Computed values

Within DD-PBE0 on HSE06 geometries, the Na(Zn)-Na(Zn) associate in ZnO (charge -1, spin 1/2, about Cs symmetry, nucleus: Zn with 4 O at 1.96 to 1.98 Å, 4.81 Å from the atom with the most spin, mean of 2 alike) is found to have a quadrupole coupling eQVzz/h of ⁶⁷Zn of -3.47 MHz and a net spin on the atom (in its Voronoi cell) of 0.001 electrons.